When Sn on In's site in Ag2InAlO4 (space group P-3m1) (in equilibrium with the phases into which the crystal would decompose) is calculated with r2SCAN with HSE06 band edges, the defect formation energy of the +1 charge state for EF at the valence band edge is -1.05 eV and the defect formation energy of the 0 charge state for EF at the valence band edge is 0.94 eV.